Simulation summary

At the DFT-HSE06 level, Hg1 K2 Sn1 Te4 [No. 121] shows a calculated electronic band gap of 1.27 eV. Experiment gives Ag1 O1 (P21/c) a density of 7.5 g/cm³ (298 K). According to DFT-r2SCAN, Ag1 O1 [No. 131] has a ρ of 7.08 g/cm³, a cohesive energy of 3.01 eV atom⁻¹ and an electronic density of states at the Fermi level N(EF) of 0.42 per eV per atom. According to DFT-PBE, Bi9 Ca6 Cu2 Pr3 [No. 147] has an E_form of -0.69 eV atom⁻¹. According to DFT-r2SCAN, S3 Ta1 Tl1 [No. 62] has a shear modulus of 17 GPa and a tensile modulus of 44 GPa. According to HSE06+D3, Br2 Hg3 Te2 [No. 199] has an E_form of -0.41 eV atom⁻¹. According to DFT-PBE, Dy1 Mg3 [No. 225] has a bulk modulus of 41 GPa. According to DFT-r2SCAN, CaAlSi [P63/mmc] has a ρ of 2.36 g/cm³, a signed distance to the hull of all other phases (positive above) of 18 meV/atom, a cohesive energy of 3.87 eV atom⁻¹ and an electronic density of states at the Fermi level N(EF) of 0.34 per eV per atom. At the r²SCAN+D4 level, Cl8 O1 Sb2 [No. 1] shows a V/N of 27.2 A^3/atom. At the r²SCAN+rVV10 level, Ba1 Mn2 Sb2 [No. 139] shows a net magnetic moment μ of 0.00 μB/atom. According to r²SCAN linear response, Ba1 Mn2 N2 [No. 139] (transition: Néel) has a mean-field Néel temperature T_N from linear-response theory of 2428 K, a Curie-Weiss temperature from linear response of -4053 K, a linear-response magnon bandwidth W of 319 meV and a magnon velocity vm calculated by the linear-response method of 80.9 km/s. According to DFT-r2SCAN, double perovskite Nd₂NiRuO₆ (remark: 4f moments left out) has a net magnetic moment μ of 0.00 μB/atom. At the DFT-HSE06 level, Lu1 O6 Ra2 Ta1 [No. 225] shows a calculated electronic band gap of 5.12 eV. Experiment gives LiIO3 (P63) a formation enthalpy of -120.31 kcal/mol (298 K). At the r²SCAN+D4 level, hexagonal LiIO₃ shows an E_form of -1.04 eV atom⁻¹. At the DFT-PBEsol level, Sc4Ta3N5 [P-3m1] shows a current spin polarisation (positive for majority spin) of 0.0 %. At the DFT-r2SCAN level, Ir2TaSi [Pnma] shows a ρ of 16.69 g/cm³, a signed distance to the hull of all other phases (positive above) of 127 meV/atom, a cohesive energy of 7.40 eV atom⁻¹ and an electronic density of states at the Fermi level N(EF) of 0.42 per eV per atom. At the DFT-r2SCAN level, Ba5Pd2Pb [I4/mcm] shows an E_form of -0.57 eV atom⁻¹.